Relaxed structures from a DFT study of Fe on Al's site at the As core of the 30° Shockley partial in AlAs (F-43m)

They can include metastable forms and reference structures, such as a clean host or a free molecule. Learned potentials proposed many of the starting structures, and made any amorphous part.

The defect in the dipole's cell (Al287As288Fe, charge -3, net moment 4 μB), relaxed in r2SCAN:
576
Lattice="21.4726 -19.6914 0.9582 20.3661 19.6914 -0.876 0 0 16.0645" pbc="T T T"
As 12.511 9.413 -0.385
Al 14.846 10.224 -0.26
Al 28.775 10.255 -0.305
As 17.212 6.133 -0.216
As 24.188 6.135 -0.177
Al 19.532 6.946 -0.178
Al 26.499 6.955 -0.229
As 19.515 9.408 -0.187
As 26.47 9.408 -0.229
Al 21.835 10.227 -0.179
As 14.875 12.691 -0.229
Al 17.209 13.507 -0.151
Al 24.161 13.512 -0.165
Al 24.253 3.678 -0.123
As 21.842 12.686 -0.139
As 17.271 15.967 -0.058
As 24.19 15.967 -0.083
Al 15.148 0.382 0.018
Al 19.605 16.804 -0.031
As 12.915 -0.469 0.066
Al 26.905 -2.861 0.219
Al 12.998 -2.886 0.284
As 31.69 -3.596 0.368
Al 10.745 -6.248 0.469
Al 31.67 -6.083 0.469
As 10.75 -3.846 0.482
As 8.408 -7.003 0.608
Al 6.138 -2.877 0.743
Al 34.046 -2.82 0.828
As 6.181 -0.419 0.944
Al 3.94 0.429 0.982
As 41.25 -0.424 1.08
Al 38.963 0.411 1.138
As 34.208 -0.376 1.23
As 4.237 2.884 1.218
Al 6.617 3.66 1.29
As 6.657 6.136 1.379
Al 34.544 3.75 1.481
As 34.587 6.197 1.518
Al 9.009 6.921 1.534
As 11.428 2.791 1.636
As 32.235 3.022 1.637
Al 11.345 10.26 1.6
As 13.7 6.124 1.692
Al 29.955 7.015 1.661
As 29.941 9.455 1.683
Al 13.74 3.648 1.755
Al 27.721 3.686 1.828
As 20.707 6.133 1.837
As 27.663 6.145 1.772
Al 16.026 6.942 1.778
Al 23.022 6.951 1.831
As 16.02 9.409 1.761
As 22.995 9.407 1.825
Al 18.347 10.225 1.818
Al 25.311 10.228 1.788
As 25.306 12.679 1.826
As 9.535 -0.6 1.916
As 30.078 -0.428 1.917
As 18.454 2.86 1.874
As 25.419 2.86 1.89
Al 20.766 3.674 1.893
As 18.365 12.687 1.859
Al 20.691 13.51 1.879
Al 23.066 16.808 1.948
As 23.257 -0.421 2.032
Al 11.736 0.344 2.018
Al 18.606 0.403 2.032
Al 25.558 0.404 2
As 20.74 15.97 1.968
As 16.321 -0.419 2.057
As 18.752 -16.817 2.213
Al 21.071 -15.988 2.177
Al 21.137 -6.148 2.247
As 21.08 -3.691 2.174
Al 16.428 -2.872 2.196
Al 23.393 -2.876 2.177
As 21.143 -13.526 2.25
Al 16.529 -12.688 2.31
Al 23.471 -12.709 2.259
As 16.533 -10.235 2.333
As 23.492 -10.245 2.283
Al 18.845 -9.419 2.286
Al 25.822 -9.435 2.326
As 18.824 -6.964 2.265
As 25.812 -6.971 2.294
Al 14.186 -6.166 2.345
As 14.145 -3.724 2.292
As 28.096 -3.688 2.267
Al 30.419 -2.83 2.304
Al 32.21 0.67 2.304
Al 28.14 -6.148 2.362
As 30.495 -10.281 2.459
Al 11.9 -9.45 2.459
As 11.889 -7.017 2.48
As 32.838 -6.946 2.509
Al 9.571 -2.949 2.451
Al 7.253 -6.186 2.633
Al 35.182 -6.161 2.727
As 7.262 -3.75 2.709
As 35.238 -3.699 2.818
Al 37.593 -2.888 2.917
Al 7.543 0.37 2.893
As 2.813 -0.419 2.984
Al 0.536 0.418 3.04
As 37.808 -0.432 3.126
Al 35.511 0.371 3.222
As 7.81 2.821 3.3
As 35.661 2.853 3.449
Al 33.433 7.004 3.545
Al 10.193 3.573 3.58
As 10.179 6.072 3.574
As 12.512 9.414 3.632
Al 31.142 3.829 3.678
As 31.103 6.26 3.667
Al 12.507 6.929 3.677
Al 28.783 10.256 3.708
As 14.947 2.849 3.808
As 28.887 2.862 3.825
As 17.211 6.131 3.802
As 24.191 6.137 3.838
Al 19.533 6.946 3.839
Al 26.502 6.964 3.785
As 19.516 9.408 3.828
As 26.474 9.417 3.786
Al 14.845 10.229 3.757
Al 21.838 10.229 3.837
As 14.869 12.698 3.789
Al 24.17 13.517 3.85
As 21.945 2.858 3.912
Al 17.265 3.667 3.865
Al 24.25 3.679 3.89
As 21.849 12.689 3.876
Al 17.204 13.509 3.869
As 24.212 15.975 3.93
As 19.794 -0.418 4.043
As 26.69 -0.42 4.041
Al 15.115 0.39 4.037
Al 22.087 0.402 4.028
Al 28.991 0.384 3.962
As 17.259 15.97 3.967
Al 19.594 16.804 3.989
As 12.824 -0.442 4.111
As 22.216 -16.81 4.178
Al 17.598 -15.995 4.236
Al 24.557 -15.988 4.188
As 17.606 -3.696 4.205
As 24.576 -3.697 4.208
Al 19.906 -2.873 4.173
Al 26.895 -2.867 4.242
As 17.669 -13.531 4.303
As 24.628 -13.523 4.269
Al 19.986 -12.707 4.266
Al 26.971 -12.72 4.334
As 20.003 -10.245 4.291
As 26.997 -10.247 4.346
Al 22.324 -9.428 4.287
As 15.356 -6.978 4.343
As 22.308 -6.968 4.263
Al 24.631 -6.155 4.287
Al 17.659 -6.148 4.275
Al 12.964 -2.89 4.285
As 13.069 -10.25 4.446
Al 15.376 -9.424 4.354
Al 29.334 -9.431 4.445
As 29.344 -6.949 4.394
As 31.704 -3.589 4.38
Al 10.719 -6.172 4.485
Al 31.674 -6.08 4.483
As 10.679 -3.729 4.491
As 8.406 -6.994 4.623
Al 6.173 -2.88 4.753
Al 34.082 -2.852 4.831
As 6.327 -0.419 4.897
Al 32.277 0.669 4.892
Al 4.04 0.415 4.971
As 41.207 -0.422 5.111
Al 38.916 0.411 5.175
As 4.254 2.877 5.227
As 34.413 -0.444 5.265
Al 6.625 3.66 5.298
As 6.662 6.136 5.387
Al 34.566 3.755 5.48
As 34.595 6.2 5.532
Al 9.01 6.921 5.553
Al 11.345 10.261 5.616
As 11.411 2.803 5.668
As 32.277 2.999 5.657
As 13.698 6.122 5.714
Al 29.95 7.026 5.692
As 29.939 9.464 5.706
Al 13.739 3.647 5.787
Al 27.712 3.692 5.817
As 27.66 6.151 5.785
Al 16.027 6.941 5.796
Al 23.025 6.951 5.846
As 16.02 9.408 5.775
As 22.996 9.407 5.841
Al 18.348 10.224 5.834
Al 25.312 10.227 5.806
As 25.305 12.678 5.845
As 18.462 2.861 5.893
As 25.412 2.862 5.903
Al 20.773 3.675 5.911
As 20.709 6.134 5.853
As 18.369 12.686 5.871
Al 20.695 13.512 5.892
As 16.328 -0.42 6.046
As 30.272 -0.362 5.961
Al 18.615 0.404 6.031
Al 25.529 0.404 6.029
As 20.748 15.971 5.977
Al 23.075 16.812 5.957
As 23.237 -0.424 6.056
Al 11.648 0.368 6.105
As 18.74 -16.817 6.231
Al 21.063 -15.988 6.195
As 21.079 -3.694 6.195
Al 16.429 -2.874 6.202
Al 23.39 -2.877 6.197
As 21.14 -13.525 6.268
Al 16.535 -12.687 6.327
Al 23.467 -12.704 6.276
As 23.493 -10.241 6.299
Al 18.847 -9.419 6.304
Al 25.824 -9.428 6.343
As 18.824 -6.965 6.285
As 25.82 -6.962 6.309
Al 21.137 -6.149 6.266
As 14.138 -3.71 6.289
As 28.121 -3.666 6.279
Al 30.449 -2.794 6.316
As 16.536 -10.236 6.354
Al 14.184 -6.158 6.351
Al 28.15 -6.132 6.376
As 30.496 -10.282 6.474
Al 11.899 -9.445 6.461
As 11.888 -7.01 6.464
As 32.836 -6.946 6.526
Al 9.566 -2.966 6.569
Al 7.251 -6.188 6.655
As 7.252 -3.752 6.741
Al 35.179 -6.16 6.753
As 35.225 -3.697 6.859
Al 37.578 -2.88 6.943
As 9.59 -0.588 6.888
As 2.85 -0.414 6.961
Al 0.565 0.417 7.028
Al 7.429 0.401 6.979
As 37.758 -0.421 7.181
Al 35.462 0.434 7.308
As 7.788 2.843 7.323
As 35.66 2.892 7.477
Al 10.183 3.573 7.626
As 10.175 6.074 7.594
Al 33.43 7.003 7.558
As 12.512 9.416 7.648
Al 31.119 3.764 7.669
As 31.112 6.212 7.672
Al 12.504 6.931 7.699
Al 28.776 10.258 7.727
As 14.959 2.853 7.828
As 28.852 2.886 7.831
As 17.215 6.138 7.819
Al 26.5 6.957 7.803
As 19.517 9.411 7.845
As 26.471 9.411 7.804
Al 14.847 10.225 7.774
As 14.876 12.692 7.803
Al 29.025 0.437 7.913
As 21.948 2.858 7.932
Al 17.271 3.675 7.883
Al 24.255 3.679 7.909
As 24.189 6.136 7.856
Al 19.536 6.95 7.855
Al 21.838 10.231 7.854
As 21.845 12.689 7.893
Al 17.21 13.508 7.882
Al 24.165 13.517 7.867
As 24.199 15.973 7.948
As 26.726 -0.41 8.029
As 17.273 15.968 7.974
Al 19.608 16.804 8.001
As 12.921 -0.435 8.097
As 19.777 -0.417 8.062
Al 15.182 0.395 8.052
Al 22.074 0.401 8.05
As 22.222 -16.81 8.188
Al 24.563 -15.99 8.198
As 17.595 -3.692 8.222
As 24.584 -3.691 8.222
Al 19.898 -2.872 8.189
Al 17.605 -15.988 8.26
As 17.672 -13.526 8.323
As 24.63 -13.524 8.28
Al 19.988 -12.704 8.285
Al 26.973 -12.725 8.348
As 20.007 -10.243 8.308
Al 22.327 -9.426 8.305
As 22.313 -6.966 8.28
Al 24.635 -6.151 8.303
Al 17.651 -6.146 8.291
Al 12.982 -2.888 8.303
Al 26.905 -2.861 8.251
As 26.997 -10.251 8.36
Al 15.368 -9.421 8.369
As 15.345 -6.971 8.357
As 29.34 -6.948 8.408
As 31.69 -3.596 8.4
As 13.057 -10.242 8.462
Al 29.331 -9.428 8.457
Al 10.747 -6.242 8.506
Al 31.67 -6.083 8.501
As 10.737 -3.835 8.516
As 8.41 -6.998 8.641
Al 6.149 -2.866 8.776
Al 34.045 -2.82 8.86
As 6.226 -0.405 8.961
Al 3.969 0.424 9.008
As 41.256 -0.424 9.113
Al 38.967 0.41 9.171
As 4.239 2.883 9.248
As 34.207 -0.376 9.262
Al 6.615 3.662 9.33
As 6.658 6.14 9.408
Al 34.543 3.75 9.513
As 34.587 6.197 9.55
Al 9.005 6.937 9.568
Al 11.346 10.265 9.633
As 11.425 2.806 9.688
As 32.235 3.022 9.669
As 13.702 6.13 9.729
Al 29.955 7.018 9.693
As 29.941 9.458 9.715
Al 13.742 3.656 9.806
As 27.664 6.147 9.805
Al 16.029 6.945 9.814
As 16.022 9.412 9.794
Al 25.312 10.23 9.821
As 30.078 -0.428 9.95
As 18.459 2.863 9.912
As 25.419 2.861 9.923
Al 20.77 3.676 9.927
Al 27.721 3.687 9.86
As 20.709 6.135 9.87
Al 23.024 6.952 9.864
As 22.997 9.409 9.858
Al 18.349 10.227 9.851
As 18.368 12.689 9.891
As 25.307 12.68 9.859
Al 20.693 13.513 9.911
Al 25.559 0.404 10.033
As 20.745 15.972 9.999
Al 23.072 16.81 9.98
As 9.545 -0.592 10.059
As 16.327 -0.415 10.089
As 23.257 -0.42 10.065
Al 11.739 0.362 10.097
Al 18.61 0.406 10.06
As 18.754 -16.817 10.246
Al 21.073 -15.988 10.21
As 21.08 -3.691 10.207
Al 16.423 -2.869 10.226
Al 23.393 -2.875 10.21
As 21.144 -13.526 10.283
Al 16.529 -12.688 10.343
Al 23.472 -12.709 10.292
As 23.493 -10.246 10.315
Al 18.846 -9.419 10.319
As 18.824 -6.964 10.298
As 25.813 -6.971 10.326
Al 21.138 -6.147 10.28
As 14.133 -3.702 10.32
As 28.097 -3.688 10.3
Al 30.419 -2.83 10.336
Al 32.209 0.67 10.336
As 16.534 -10.235 10.366
Al 25.823 -9.435 10.359
Al 14.181 -6.149 10.373
Al 28.14 -6.148 10.394
As 30.493 -10.269 10.487
Al 11.899 -9.442 10.493
As 11.888 -7.007 10.518
As 32.839 -6.943 10.54
Al 9.571 -2.949 10.511
Al 7.253 -6.183 10.668
As 7.26 -3.748 10.743
Al 35.183 -6.16 10.759
As 35.238 -3.697 10.849
Al 37.594 -2.887 10.948
As 2.833 -0.417 11.012
Al 7.542 0.39 10.959
Al 0.551 0.417 11.069
As 37.809 -0.432 11.157
Al 35.511 0.372 11.254
As 7.813 2.84 11.333
As 35.662 2.853 11.481
Al 10.201 3.604 11.649
As 10.175 6.099 11.596
Al 33.433 7.005 11.576
Al 31.142 3.83 11.71
As 31.103 6.261 11.698
Al 12.506 6.938 11.715
As 12.514 9.422 11.663
Al 28.784 10.259 11.741
As 14.947 2.854 11.846
As 17.214 6.135 11.836
Al 26.502 6.965 11.817
As 26.475 9.418 11.818
Al 14.846 10.233 11.791
As 14.87 12.702 11.821
As 21.946 2.859 11.946
As 28.887 2.862 11.857
Al 17.259 3.671 11.901
Al 24.251 3.68 11.923
As 24.192 6.138 11.87
Al 19.534 6.948 11.872
As 19.517 9.41 11.861
Al 21.838 10.23 11.87
As 21.849 12.689 11.909
Al 17.205 13.511 11.901
Al 24.169 13.517 11.883
Al 28.991 0.385 11.994
As 17.261 15.972 11.999
As 24.212 15.975 11.964
Al 19.596 16.805 12.02
As 19.789 -0.417 12.076
As 26.689 -0.42 12.074
Al 15.098 0.389 12.066
Al 22.083 0.402 12.06
As 22.219 -16.81 12.21
Al 24.56 -15.99 12.221
As 17.601 -3.692 12.236
As 24.576 -3.697 12.241
Al 19.902 -2.871 12.203
As 12.823 -0.405 12.17
Al 17.599 -15.995 12.268
As 17.67 -13.531 12.336
As 24.631 -13.524 12.301
Al 19.986 -12.707 12.299
As 20.003 -10.245 12.323
Al 22.325 -9.428 12.32
As 22.308 -6.968 12.296
Al 24.631 -6.155 12.32
Al 17.656 -6.144 12.305
Al 26.895 -2.868 12.275
Al 12.957 -2.837 12.318
Al 26.974 -12.721 12.368
As 26.998 -10.247 12.379
Al 15.374 -9.418 12.384
As 15.352 -6.97 12.37
As 29.345 -6.947 12.426
As 31.704 -3.588 12.412
As 13.069 -10.248 12.477
Al 29.335 -9.429 12.478
Al 10.719 -6.155 12.527
Al 31.675 -6.079 12.516
As 10.681 -3.713 12.548
As 8.408 -6.991 12.656
Al 6.173 -2.882 12.792
Al 34.082 -2.851 12.863
Al 32.277 0.67 12.924
As 6.333 -0.422 12.95
Al 4.046 0.415 13.013
As 41.211 -0.421 13.138
Al 38.918 0.411 13.205
As 34.413 -0.443 13.297
As 4.254 2.877 13.261
Al 6.626 3.657 13.336
As 6.664 6.135 13.421
Al 34.566 3.755 13.511
As 34.595 6.2 13.563
Al 9.014 6.924 13.587
Al 11.345 10.263 13.649
As 11.394 2.768 13.659
As 32.277 3 13.689
As 13.7 6.123 13.743
Al 29.95 7.025 13.724
As 29.939 9.463 13.738
Al 13.684 3.639 13.807
Al 27.712 3.691 13.849
As 27.659 6.15 13.818
Al 16.022 6.943 13.828
As 16.022 9.411 13.807
Al 25.31 10.224 13.838
As 18.458 2.86 13.926
As 25.412 2.861 13.936
Al 20.768 3.673 13.944
As 20.708 6.133 13.886
Al 23.023 6.949 13.879
As 22.994 9.405 13.874
Al 18.348 10.225 13.866
As 18.369 12.687 13.904
As 25.302 12.673 13.878
Al 20.694 13.512 13.925
As 30.272 -0.362 13.993
As 20.746 15.971 14.01
Al 23.072 16.811 13.99
As 16.321 -0.417 14.079
As 23.234 -0.424 14.089
Al 18.605 0.402 14.065
Al 25.527 0.404 14.062
Al 21.065 -15.988 14.227
As 21.076 -3.692 14.226
Al 16.42 -2.868 14.234
Al 23.388 -2.877 14.228
Fe 11.631 0.35 14.175
As 18.741 -16.817 14.263
As 21.141 -13.525 14.299
Al 23.469 -12.705 14.308
As 23.494 -10.241 14.331
Al 18.846 -9.417 14.335
As 18.822 -6.963 14.316
As 25.821 -6.962 14.342
Al 21.135 -6.148 14.297
As 14.132 -3.704 14.314
As 28.122 -3.667 14.312
Al 30.449 -2.794 14.349
Al 16.534 -12.685 14.357
As 16.535 -10.233 14.383
Al 25.826 -9.429 14.376
Al 14.183 -6.148 14.379
Al 28.151 -6.134 14.41
As 30.496 -10.279 14.508
Al 11.9 -9.446 14.492
As 11.89 -7.012 14.495
As 32.836 -6.944 14.558
Al 9.554 -2.942 14.631
Al 7.247 -6.194 14.687
Al 35.179 -6.159 14.785
As 7.247 -3.762 14.778
As 35.225 -3.696 14.891
Al 37.578 -2.88 14.975
As 9.598 -0.555 14.956
As 2.841 -0.414 14.993
Al 0.559 0.418 15.059
Al 7.415 0.381 15.056
As 37.759 -0.42 15.21
Al 35.462 0.434 15.339
As 7.785 2.832 15.358
As 35.66 2.893 15.509
Al 10.196 3.552 15.605
As 10.173 6.063 15.625
Al 33.43 7 15.59
Al 31.119 3.763 15.701
As 31.112 6.211 15.704
Al 12.499 6.926 15.722
As 14.943 2.844 15.843
Al 29.024 0.436 15.945
As 28.852 2.886 15.863
Al 17.252 3.668 15.91
As 21.946 2.857 15.963
As 19.772 -0.417 16.096
As 26.725 -0.411 16.061
Al 22.069 0.4 16.083
As 22.221 -16.81 16.221
Al 24.563 -15.99 16.23
Al 19.895 -2.872 16.221
Al 17.605 -15.987 16.291
As 24.631 -13.525 16.313
Al 19.988 -12.704 16.316
As 20.006 -10.243 16.339
Al 22.327 -9.425 16.336
As 22.312 -6.965 16.311
Al 24.635 -6.151 16.335
Al 17.65 -6.144 16.322
As 17.592 -3.691 16.252
As 24.583 -3.691 16.254
As 17.671 -13.525 16.354
Al 26.975 -12.727 16.38
As 26.998 -10.252 16.394
Al 15.367 -9.42 16.4
As 15.344 -6.97 16.385
As 29.341 -6.95 16.443
As 13.058 -10.245 16.492
Al 29.333 -9.431 16.493
